Computed values

Formula	Space group	Case	Functional	Surface energy [J/m²]
AgIr2S4	Fd-3m	(311) surface	DFT-r2SCAN	0.9
PmIrSi₂(100)	Cmcm, #63	-	DFT-r2SCAN	1.6